First-principles data

formula	space group	system	observed	functional	remark	result
Mo3TaN4	R-3m	at 12 GPa	-	PBE	-	lattice constant a 3.061 Å; lattice constant c 29.66 Å; density 10.87 g/cm³; mean distance to the nearest neighbour 2.151 Å; shortest distance from Mo to its first shell of neighbours 2.152 Å; longest distance from Mo to its first shell of neighbours 2.173 Å
MoTi3Si3Ge	Pm	-3% uniaxial strain along [100], other dimensions held	-	PBEsol	doubtful: it relaxed to a cell whose proportions differ from the given one's by over 8%	density of states within about 0.2 eV of the Fermi level 0.576 states/eV per atom; energy relative to the unstrained cell 9.034 meV/atom; uniaxial stress, positive in tension -6.537 GPa
ThB6 (thorium hexaboride)	Pm-3m	-1.6% biaxial strain in the (001) plane	unstrained ThB6 (CaB6 type, Pm-3m): band gap = 0 eV (a metal, no gap)	r²SCAN	-	calculated band gap 0.00 eV
YSc2N3	Immm	-	-	optB88-vdW	-	formation energy -2.15 eV per atom